DFT results

Q: What does r²SCAN+DMFT at 600 K with a fixed double counting give for Ni₃Co₃Mn₄Si₂ (P-6m2, hexagonal) (double counting: fixed, bands: r2scan, kelvin: 600)?
A: The change in resistivity ρ on lowering the assumed scattering rate from Γ to Γ/10 is 4 %, the thermoelectric power factor S²σ of the paramagnetic phase at 600 K from DMFT is 0.2 μW/(cm K²) and the electronic thermal conductivity κe in the paramagnetic state at 600 K from DMFT is 11.9 W/mK.

Q: What does r²SCAN+DMFT at 600 K with a fixed double counting give for NiScSi (Pnma, orthorhombic)?
A: The change in resistivity ρ on lowering the assumed scattering rate from Γ to Γ/10 is 89 %.

Q: What does r²SCAN+DMFT at 600 K with a fixed double counting give for Mn6Co5Ge (Pmmm) (double counting: fixed, bands: r2scan, kelvin: 600)?
A: The change in resistivity ρ on lowering the assumed scattering rate from Γ to Γ/10 is 2 %, the thermoelectric power factor S²σ of the paramagnetic phase at 600 K from DMFT is 0.3 μW/(cm K²) and the electronic thermal conductivity κe in the paramagnetic state at 600 K from DMFT is 10.1 W/mK.

Q: What does r²SCAN+DMFT at 600 K with a fixed double counting give for CoNiGa2 (P4/mmm)?
A: The change in resistivity ρ on lowering the assumed scattering rate from Γ to Γ/10 is 77 %.